Calculated properties

Calculations on Ag1 Al1 Cd2 Se4 (space group I-42m, #121) with r2SCAN + SOC yield a Seebeck coefficient S of the undoped material at 900 K of -592 μV/K. Calculations on Cd1 Cu2 S4 Si1 (space group I-42m, #121) with r2SCAN + SOC yield an undoped a-axis Seebeck coefficient at 900 K of -543 μV/K and a thermopower S (undoped, c direction, 900 K) of -568 μV/K. Calculations on Ag3 Bi1 S3 (space group R3c, #161) with r2SCAN + SOC (remark: The undoped crystal's own electrons and holes change the coefficient by 10 μV/K or more up to 10¹⁸ per cm³ at 900 K, and the second set's often at heavier doping and lower temperature too. Those values hang on the gap, and on giving electrons and holes the same relaxation time. r2SCAN usually makes a gap too narrow. HSE06 gives these bands a gap of 1.28 eV) yield a Seebeck coefficient S of the undoped material at 600 K of 133 μV/K and a Seebeck coefficient S of the undoped material at 900 K of 138 μV/K. Calculations on stannite-type Cu2HgSiTe4 with HSE06 + SOC yield an undoped a-axis Seebeck coefficient at 600 K of -302 μV/K, an undoped a-axis Seebeck coefficient at 900 K of -226 μV/K, a thermopower S (undoped, c direction, 600 K) of -103 μV/K and a thermopower S (undoped, c direction, 900 K) of -60 μV/K. Calculations on Ag2 Ba1 Se4 Si1 (space group I222, #23) with HSE06 + SOC yield a Seebeck coefficient S of the undoped material at 600 K of -239 μV/K and a Seebeck coefficient S of the undoped material at 900 K of -147 μV/K. With r2SCAN + SOC, we obtain for NaP15 (space group P-1) a Seebeck coefficient S of the undoped material at 900 K of -428 μV/K. With HSE06 + SOC, we obtain for In1 S6 Sb3 (space group P21/m, #11) a Seebeck coefficient S of the undoped material at 900 K of -426 μV/K. With HSE06 + SOC, we obtain for As1 P1 Sr2 Zn1 (space group Cmc21, #36) a Seebeck coefficient S of the undoped material at 900 K of -288 μV/K.